Simulation summary

Calculations on the band of the antisymmetric Hf-O stretch of O bonded to four Hf (mixed with the skeletal bend at Hf bonded to two Cl and three O; skeletal bend at Hf bonded to six O; one mode per cell) at the reacting site before the step (O)2HfCl2* + H2O → (O)2HfCl(OH)* + HCl (earlier: HfCl4 binds at O-H and loses Cl as HCl, then the grafted group loses Cl as HCl to another O-H) on hydroxylated m-HfO₂(1̄11) with 2.3 terminal and 2.3 bridging OH groups per nm² (supercell cross-section 1.3 nm²) with r2SCAN+rVV10 (remark: not checked against measurements; less sure, as it couples to atoms that were held) yield an infrared intensity (per cell, field normal to the surface) of 15 km/mol.
Calculations on zinc blende Zn0.67Mg0.33O with Ge on 2.08% of the cation sites and compensating vacancies on 2.08% of the cation sites (stress-free, one quasi-random Zn30Mg16GeO48 cell) with r2SCAN+rVV10 yield an effective coordination number of Zn of 3.9, a mean bond length of Zn of 1.968 Å, an effective coordination number of Mg of 4.0, a mean bond length of Mg of 1.956 Å, an effective coordination number of Ge of 4.0 and a mean bond length of Ge of 1.772 Å.
Calculations on Ru(cod)(CO)3 adsorbed on Ru(0001) (cod: 1,5-cyclooctadiene) with detailed balance with unit sticking on rev-vdW-DF2 (remark: this method missed its lab check on binding energies; a ligand is bound by another atom than usual) yield a log10 of the desorption rate constant in s⁻¹ (200 °C) of -23.3, a log10 of the desorption rate constant in s⁻¹ (300 °C) of -15.6 and a log10 of the desorption rate constant in s⁻¹ (400 °C) of -10.3.
Calculations on the band of the torsion of OH bonded to Ge (the higher in wavenumber of 2 such; one mode per cell) at the reacting site after the step O-H* + Hf(NEtMe)4 → O-Hf(NEtMe)3* + HNEtMe on OH/H-terminated Ge(100)-(2×1) (one of each per dimer, all OH on the same side of the dimer row) (supercell cross-section 1.3 nm²) with PBEsol (remark: not checked against measurements; the product may have lower forms; rough, from few k-points) yield an infrared intensity (per cell, summed over both in-plane directions) of 46 km/mol.
Calculations on a surface Zn atom (bonded to 3 O, and to F of the adsorbate; 1.2 Å below the adsorbate-free surface's top heavy atom) beside reacted MoF6 (turned into F6MoO (with O from the slab, on In and Zn)) on amorphous InGaZnO₄ bearing 6.9 OH groups per square nanometer (0.86 nm⁻² coverage) with HSE06 ΔSCF on r2SCAN+rVV10 geometries (remark: its lab check passed, but had no case like this; one small patch, and a learned potential made the glass; the surface is metastable, as it has a lower form; other products may be lower) yield a core-level Zn 2p3/2 binding-energy shift (relative to the substrate's own line) of 1.17 eV.
With optB88-vdW//rev-vdW-DF2, we obtain for the reaction Ru(dmbd)(CO)2* → Ru(dmbd)(CO)* + CO* on Al-terminated RuAl(100) (dmbd: 2,3-dimethylbutadiene) (remark: the same calculation in rev-vdW-DF2 missed its lab check) an activation barrier from the adsorbed reactant of 0.61 eV.
With TASK on r2SCAN geometries, we obtain for InAs:Te (F-43m, N_Te = 2.8×10²⁰ cm⁻³, 1.56% of As sites) (neutral dopants in a periodic supercell, lattice constants fixed at the undoped r2SCAN+rVV10 values, without SOC) (remark: the same calculation in HSE06 missed its lab check; the sampled k-points may miss some valleys) a rise of the absorption edge (undoped host with as many electrons in jellium) of 1.221 eV, an optical effective mass (undoped host with as many electrons in jellium) of 0.255 m_e and a unscreened plasma energy (undoped host with as many electrons in jellium) of 1.23 eV.
Calculations on cyclo[C(CHCH₃)CHCHCHCHCH]* + * → cyclo[C(CHCH₂)CHCHCHCHCH]* + H* over Mo(321) with harmonic transition-state theory on r2SCAN+rVV10//rev-vdW-DF2 (remark: the same calculation in rev-vdW-DF2 missed its lab check on barriers) yield a log10 of the forward rate constant in s⁻¹ (200 °C) of 10.3, a log10 of the forward rate constant in s⁻¹ (300 °C) of 10.7, a log10 of the forward rate constant in s⁻¹ (400 °C) of 11.0 and a log10 of the backward rate constant in s⁻¹ (300 °C, per site at unit coverages) of 4.9.
With RPBE + transition-state theory with r2SCAN vibrations, we obtain for complex of one Si atom on an Ca site and one Ca vacancy in calcium monosilicide (CaSi) [Cmcm] (remark: the same calculation in r2SCAN missed its lab check on diffusion in compounds; a lower path may exist) a log10 of the defect's own diffusion coefficient in cm²/s at 300 °C (along c) of -9.4.
With ωB97M-V/SMD//B3LYP-D4, we obtain for the intermediate in the aqueous cleavage of the Si-H bond of Si(SiH3)(OH)2-H (a cluster model of silicon) by water (3 further explicit waters, in pure water, associative path; at this point: adduct) a Si-H Wiberg bond order (bond to the leaving group) of 0.73, an intrinsic atomic orbital charge on the central Si of 1.27 e and an intrinsic atomic orbital charge on the leaving H of -0.32 e.
Calculations on Cl atom transfer from adsorbed SiCl₂CH₂CHCH₂ to the Si-terminated NiSi₂(111) surface, leaving SiClCH₂CHCH₂* with harmonic transition-state theory on optB88-vdW//rev-vdW-DF2 (remark: the same calculation in rev-vdW-DF2 missed its lab check on barriers) yield a log10 of the forward rate constant in s⁻¹ (200 °C) of 4.8, a log10 of the forward rate constant in s⁻¹ (300 °C) of 6.1, a log10 of the forward rate constant in s⁻¹ (400 °C) of 7.1 and a log10 of the backward rate constant in s⁻¹ (300 °C, per site at unit coverages) of 5.1.
Calculations on gaseous Al(NEtMe)3 (name: tris(ethylmethylamido)aluminium) with B2GP-PLYP-D3(BJ)//ωB97X-D3(BJ) yield a vertical ionization energy of 7.79 eV.
With ωB97M-V//ωB97X-D3(BJ), we obtain for the gas-phase dissociation SnF4(PMe3)⁺ → SnF4⁺ + PMe3 (remark: not checked against measurements) a dissociation energy at 0 K of 6.43 eV.
With RPBE, we obtain for complex of one Rh atom on an Si site and one Si vacancy in rhodium monosilicide (RhSi) [P2₁3] (remark: the same calculation in r2SCAN missed its lab check on diffusion in compounds) an effective formation energy (stoichiometric crystal at 300 °C) of 2.74 eV.
With HSE06, we obtain for a missing N atom near the SiO₂-on-Si₃N₄ interface (6.2 Å deep in the a-Si₃N₄ layer measured from interface 2, bonded to 3 Si) (remark: one site in one model; a metastable level; this method missed its lab check) a transition level above valence band of amorphous Si3N4 (-1/-2) of 3.28 eV, a transition level below conduction band of amorphous Si3N4 (-1/-2) of 1.16 eV, a transition level above valence band of amorphous SiO2 (-1/-2) of 5.62 eV, a transition level below conduction band of amorphous SiO2 (-1/-2) of 1.85 eV, a transition level above valence band of amorphous Si3N4 (-2/-3) of 3.23 eV and a transition level below conduction band of amorphous Si3N4 (-2/-3) of 1.22 eV.
With HSE06//r2SCAN+rVV10, we obtain for SnO₂(110) (rutile, initially clean) + 2.3 HCl(ads) per nm² (1.29 nm^2 surface supercell) (remark: sensitive to the slab's thickness) a shift of the vacuum level from the unmodified surface (against the potential deep in the slab) of 0.00 eV.
Calculations on the gas-phase reaction Ti(NMe2)3(StBu) → Ti(NMe2)3 + StBu with ωB97M-V//PBE0-D3(BJ) (remark: not checked against measurements; unsure, as CCSD(T) disagrees) yield a bond dissociation enthalpy at 298 K of 319.7 kJ/mol, a Gibbs energy of reaction at 298 K and 1 bar of 262 kJ/mol, a Gibbs energy of reaction at 500 K and 1 bar of 221 kJ/mol and a Gibbs energy of reaction at 700 K and 1 bar of 181 kJ/mol.
With PBEsol on HSE06 geometries, we obtain for the N–vacancy pair (N_Si–V_Si) in diamond cubic elemental silicon [Fd3̄m] (charge 0, spin 1/2, about Cs symmetry, nucleus: Si with 3 Si at 2.36 to 2.48 Å, 3.65 Å from the atom with the most spin, mean of 2 alike) (remark: the isotropic part lacks core polarization) an isotropic ²⁹Si hyperfine coupling a of -43.0 MHz and an axial ²⁹Si hyperfine coupling b (A∥ = a + 2b) of -2.64 MHz.
Calculations on single-atom Ga on a suspended graphene monolayer with a 21.8° misorientation tilt grain boundary built from pentagons and heptagons with rev-vdW-DF2 on r2SCAN+rVV10 geometries (remark: not checked against measurements) yield a barrier to pass through the sheet from where it lands of 7.28 eV.
Calculations on vanadium on Mo's site beside a vacancy of Se in free-standing monolayer 2H-MoSe2 with HSE06 (remark: such sites, shapes and spins missed their lab check) yield a net spin moment (charge -1) of 0.0 μB, a distance from the V atom to its nearest neighbour, Se (charge -1) of 2.42 Å, a Bader charge of the V atom (charge -1) of 1.24 e, a distance from the V atom to its nearest neighbour, Se (charge -2) of 2.43 Å and a Bader charge of the V atom (charge -2) of 1.26 e.
Calculations on the reaction Si-O + NH3 → Si-NH2 + H-O of one molecule with one Si-O bond in amorphous SiO2 with one OH group to six Si (modelled as Si36O75H6) (at one 1.63 Å bond picked for a low transition state, with the attacked Si bonded to 4 O, and the leaving O to 2 Si at an angle of 138° to the bond) with transition-state theory on r2SCAN+rVV10 (remark: not checked against measurements; the glass is a bond-switching model; rough, as the saddle's unstable mode wasn't resolved; no tunnelling or back reaction) yield a log10 of the prefactor in s⁻¹ (including the zero-point term, 25 °C) of 13.7, a log10 of the rate constant in s⁻¹ (once the molecule is beside the bond, 400 °C) of 6.9, a log10 of the rate per bond in s⁻¹ (in equilibrium with the gas at 1 bar, 400 °C) of 2.9, a log10 of the prefactor in s⁻¹ (including the zero-point term, 400 °C) of 12.8, a log10 of the rate constant in s⁻¹ (once the molecule is beside the bond, 900 °C) of 9.2 and a log10 of the rate per bond in s⁻¹ (in equilibrium with the gas at 1 bar, 900 °C) of 3.9.
With r2SCAN+rVV10, we obtain for Ca-doped m-ZrO₂ (P21/c), 6.25 cat% Ca, with 3.12% compensating O vacancies (relaxed lattice parameters and positions (zero stress), one Zr₃₀Ca₂O₆₂ SQS, no configurational averaging) a monoclinic angle of 98.7 degrees and a volume per cation site of 35.42 Å³.
With r²SCAN, we obtain for S substituting for Si at the coincidence interface of C54 TiSi2(001) with Ru(0001) (substituting on the most compressed Si site, one solute atom per 0.79 nm², matched at 1:3 surface cells, rotated by 29.9°, Ru strained by 2% and 1.4%, with a the shortest axis and c the longest) (remark: not checked against measurements; an idealized interface, with no sites tried inside the Ru) a segregation energy from a substitutional site in bulk TiSi2 (negative if bound) of 0.76 eV.
Calculations on a Ga atom (bonded to 5 O; 3.59 Å from the defect) at interstitial H (charge +1; as a hydroxyl; nearest metals In at 2.3 Å, In at 2.6 Å, Zn at 2.6 Å, In at 2.6 Å and In at 2.8 Å) in amorphous In-Ga-Zn oxide (In:Ga:Zn = 4:1:1) with HSE06 on r2SCAN geometries (remark: such values missed their lab check; a learned potential made the glass) yield a quadrupole coupling C_Q of ⁷¹Ga of 6.5 MHz.